Calculated properties

polar orthorhombic (Pca21) ZrO2 with N on 3.12% of the anion sites and F on 3.12% of the anion sites, stress-free, Zr32O60N2F2 cell
functional: r2SCAN+rVV10
effective coordination number of Zr: 6.7
mean bond length of Zr: 2.149 Å
effective coordination number of O: 3.4
mean bond length of O: 2.146 Å
effective coordination number of N: 3.9
mean bond length of N: 2.120 Å

polar orthorhombic (Pca21) ZrO2, (001) film at -2% biaxial strain
functional: r2SCAN+rVV10
effective coordination number of Zr: 6.8
mean bond length of Zr: 2.131 Å
effective coordination number of O: 3.4
mean bond length of O: 2.129 Å

periodic anatase TiO$_2$/ZrO$_2$ (100) heterostructure, 2 and 1 cation planes in turn, stress-free, space group C2/m
functional: r2SCAN+rVV10
remark: not checked against measurements
effective coordination number of Zr: 5.9
largest displacement of Zr from its ideal site: 0.08 Å
largest displacement of O from its ideal site: 0.16 Å

SrZrO$_3$ (perovskite), (001) film at +3% biaxial strain, space group Pnma
functional: r2SCAN+rVV10
remark: not checked against measurements
effective coordination number of Zr: 5.9
largest displacement of Zr from its ideal site: 0.00 Å
largest displacement of O from its ideal site: 0.49 Å

O-deficient t-ZrO$_2$ (P42/nmc) with 3.12% of O sites vacant and uncompensated, clamped to the polar phase's (001) plane at +2% biaxial strain, in its own lowest orientation, Zr32O62 cell
functional: r2SCAN+rVV10
remark: the atoms moved further after the cell was relaxed, which leaves some stress
effective coordination number of Zr: 5.7
mean bond length of Zr: 2.137 Å
effective coordination number of O: 3.0
mean bond length of O: 2.136 Å

polar orthorhombic (Pca21) ZrO2 with N on 3.12% of the anion sites and compensating vacancies on 1.56% of the O sites, (001) film at +2% biaxial strain, Zr32O61N2 cell
functional: r2SCAN+rVV10
effective coordination number of Zr: 6.5
mean bond length of Zr: 2.158 Å
effective coordination number of O: 3.3
mean bond length of O: 2.158 Å
effective coordination number of N: 3.8
mean bond length of N: 2.149 Å

Ruddlesden-Popper form of Ba$_3$Zr$_2$O$_7$, (001) film at +2% biaxial strain, space group Cmcm
functional: r2SCAN+rVV10
remark: not checked against measurements
effective coordination number of Zr: 6
largest displacement of Zr from its ideal site: 0.04 Å
largest displacement of O from its ideal site: 0.08 Å

tetragonal HfO$_2$ in P42/nmc with Zr on 25% of cation sites, dopants filling adjacent cation planes in sequence, normal to b of the polar phase, stress-free, Hf24Zr8O64 cell
functional: r2SCAN+rVV10
effective coordination number of Zr: 6.8
mean bond length of Zr: 2.158 Å
effective coordination number of Hf: 6.6
mean bond length of Hf: 2.139 Å
effective coordination number of O: 3.3
mean bond length of O: 2.144 Å